DFT results

1. c-In₂O₃, (Ga_{In}–N_{O}) defect complex, charge 0, spin 1/2, on the In site with 6 O at a mean 2.19 Å, about C1 symmetry, nucleus: In with 5 O at 2.17 to 2.21 Å and 1 N at 2.25 Å, 2.25 Å from the atom with the most spin: HSE (remark: the isotropic part lacks core polarization) principal ¹¹⁵In hyperfine value (smallest in size) -143 MHz, principal ¹¹⁵In hyperfine value (middle in size) -148 MHz, principal ¹¹⁵In hyperfine value (largest in size) -153 MHz